First-principles data

We ran PBE on GeO₄Si (No. 5) (ε_biax = -3.6% in the (001) plane) and found that its lattice constant a is 4.863 Å, its lattice constant b is 8.662 Å, its lattice constant c is 8.623 Å, its density is 3.013 g/cm³, its mean distance to the nearest neighbour is 1.657 Å and its shortest distance from Ge to its first shell of neighbours is 1.741 Å.
When fluorite HfH2 (Fm-3m) is calculated with r²SCAN, the lowest optical phonon at the zone centre (negative if imaginary) is 1065 cm⁻¹.
When Cs₃NbO₈ (No. 121) is calculated with WC, the calculated band gap is 2.80 eV.
When Ag₆InSn (No. 25) is calculated with r²SCAN, the lattice constant a is 3.019 Å, the lattice constant b is 9.503 Å, the lattice constant c is 5.344 Å, the density is 9.537 g/cm³, the mean distance to the nearest neighbour is 2.908 Å and the shortest distance from Ag to its first shell of neighbours is 2.861 Å.
We ran PET-MAD-S 1.6 (machine-learned potential) on Hf₂YZr (No. 25) (+3.6% [001] uniaxial strain) and found that its lowest optical phonon at the zone centre (negative if imaginary) is 69.28 cm⁻¹.
We ran PBE on BrCs₂PRb₂ (No. 166) (in the unit cell of Rb₂Cs₂PCl) and found that its elastic constant C44 is 4.62 GPa, its Poisson's ratio (Hill average) is 0.315, its longitudinal speed of sound in a polycrystal is 2.240 km/s, its transverse speed of sound in a polycrystal is 1.163 km/s and its elastic Debye temperature is 106.4 K.
We ran PET-OMat-S (machine-learned potential) on a 2D form of GaS (+1.6% in-plane uniaxial strain perpendicular to the shortest lattice vector) and found that its energy relative to the unstrained cell is 1.686 meV/atom and its uniaxial stress, positive in tension is 1.161 N/m.
When AsIn₂P (No. 115) (under 0.5 GPa) is calculated with PBE, the volume is 28.0 Å³/atom.
When α-OSn (ε_biax = -1.2% in the (001) plane) is calculated with optB88-vdW, the lowest optical phonon at the zone centre (negative if imaginary) is 110.6 cm⁻¹.
We ran LDA on Mg2PCl (P-6m2) and found that its volume is 22.5 Å³/atom.
When GaInSe₂ (No. 160) (ε_biax = -2.4% in the (0001) plane) is calculated with PBE+D3(BJ), the lattice constant a is 3.803 Å, the lattice constant c is 24.76 Å, the density is 5.503 g/cm³, the mean distance to the nearest neighbour is 2.550 Å, the shortest distance from In to its first shell of neighbours is 2.614 Å and the longest distance from In to its first shell of neighbours is 2.618 Å.
When ZrReS4 (P-6m2) is calculated with PBE+D3(BJ), the density is 5.830 g/cm³, the mean distance to the nearest neighbour is 2.473 Å, the lattice constant a is 3.373 Å, the lattice constant c is 11.73 Å and the mean distance from the Re site to its 6 nearest neighbours is 2.415 Å.